* CoPtSi₄ in R-3m: r²SCAN average partial charge on cobalt by Bader partitioning -1.00 e, average partial charge on platinum by Bader partitioning -2.09 e, average partial charge on silicon by Bader partitioning 0.77 e
* SeS₂ in P1: r2SCAN+rVV10 electron band mass 1.30 mₑ
* ZrTiN in Pmmn: r²SCAN modulus of the titanium nuclear quadrupole coupling e²Qq/h 28.2 MHz, maximum titanium nuclear quadrupole resonance (NQR) frequency 6.03 MHz, N-site Vzz -1.07 ×10²¹ V/m², nitrogen electric field gradient (EFG) asymmetry parameter 0.01, modulus of the nitrogen nuclear quadrupole coupling e²Qq/h 0.527 MHz, maximum nitrogen nuclear quadrupole resonance (NQR) frequency 0.397 MHz
* NiPd3 in I4/mmm: r²SCAN imaginary part of the dielectric constant due to interband transitions at 0.5 eV 107, imaginary part of the dielectric constant due to interband transitions at 0.75 eV 65, imaginary part of the dielectric constant due to interband transitions at 1 eV 47, imaginary part of the dielectric constant due to interband transitions at 1.25 eV 37, imaginary part of the dielectric constant due to interband transitions at 1.5 eV 30, imaginary part of the dielectric constant due to interband transitions at 2 eV 17
* Ca₂Zn₃Sn₆ in Cmcm: r²SCAN C11 108 GPa, C12 33.9 GPa, C13 21.7 GPa, C22 72.5 GPa, C23 36.2 GPa, C33 100 GPa
* CsHgPo in Immm: r2SCAN+rVV10 number of electrons in occupied 5p states per Cs atom 6.0, occupied Cs 5p band centre relative to EF -9.47 eV, number of electrons in occupied 5d states per Hg atom 10, occupied Hg 5d band centre relative to EF -7.41 eV, number of electrons in occupied 6p states per Po atom 5.0, occupied Po 6p band centre relative to EF -1.94 eV
* MnZrO₄ in P2/c: HSE06 calculated VBM–CBM gap 3.11 eV
* Ag₂CuAlSe₄ in I-4: r²SCAN C11 67.7 GPa, C12 64.4 GPa, C13 56.5 GPa, C33 66.5 GPa, C44 12.8 GPa, C66 18.2 GPa